Simulation summary

Within PBEsol on HSE06 geometries, an O vacancy with added F (charge +1; 0.9 Å into the amorphous InGaZnO4 from the interface; nearest its centre are F at 0.0 Å, In at 2.1 Å and Zn at 2.1 Å) in a stack of amorphous HfO2 on amorphous InGaZnO4 (remark: atoms' shifts narrowly missed their lab check; one small model of the interface; includes a wider rearrangement of the stack) is found to have an initial-state O 1s binding-energy shift caused by the defect (one atom 3.6 Å from the defect's centre, the 3rd highest in value of 3 sorts there) of -0.38 eV, an initial-state O 1s binding-energy shift caused by the defect (one atom 3.6 Å from the defect's centre, the 2nd highest in value of 3 sorts there) of -0.07 eV and an initial-state O 1s binding-energy shift caused by the defect (mean over 2 atoms 3.6 Å from the defect's centre, the highest in value of 3 sorts there) of 0.07 eV.